First-principles data

crystal; case; theory; remark; quadrupole coupling C_Q of ⁶⁷Zn [MHz]
InGaZnO₄ (amorphous, low density, 5.24 g/cm³); "Zn atom (bonded to 5 O; to 4 O without the defect; 2.89 Å from the defect) at interstitial H (charge +1; as a hydroxyl; nearest metals Ga at 2.5 Å, Zn at 2.5 Å, Zn at 2.9 Å, In at 3.1 Å and In at 3.4 Å)"; HSE06 on r²SCAN geometries; "such values missed their lab check; a learned potential made the glass"; 17.9